compound; system; theory; remark; result
amorphous Ga-Zn oxide (Ga:Zn = 5:1); "O atom (bonded to 3 Ga; 2.65 Å from the defect) at an O vacancy (charge 0; the missing O was bonded to 3 Ga; nearest metals Ga at 1.4 Å, Ga at 1.6 Å, Ga at 2.0 Å, Ga at 2.8 Å and Zn at 3.1 Å)"; HSE06 on r²SCAN geometries; "such values missed their lab check; a learned potential made the glass"; ¹⁷O quadrupolar coupling constant C_Q 5.87 MHz
amorphous In-Ga-Zn oxide (In:Ga:Zn = 1:4:1); "O atom (bonded to 3 Ga; 1.67 Å from the defect) at interstitial H (charge -1; as a hydroxyl; nearest metals Ga at 2.3 Å, Ga at 2.4 Å, Ga at 2.6 Å, Ga at 2.7 Å and Ga at 2.8 Å)"; DFT (r2SCAN); "such values missed their lab check; a learned potential made the glass; metals trap two of the electrons, and in HSE06 such forms are almost never as stable as charge +1; includes a lasting rearrangement of the glass"; "¹⁷O quadrupolar coupling constant C_Q 4.13 MHz; electric field gradient asymmetry parameter 0.22"
amorphous Ga-Zn oxide (Ga:Zn = 1:1); "O atom (bonded to 2 Ga and 1 Zn; 2.36 Å from the defect) at an O vacancy holding two H (charge +2; as one H on metal and a hydroxyl; the missing O was bonded to 2 Ga and 1 Zn; nearest metals Ga at 1.7 Å, Ga at 1.9 Å, Zn at 2.3 Å, Zn at 2.7 Å and Ga at 3.4 Å)"; LAK on r²SCAN geometries; "such values missed their lab check; a learned potential made the glass"; ¹⁷O quadrupolar coupling constant C_Q 4.27 MHz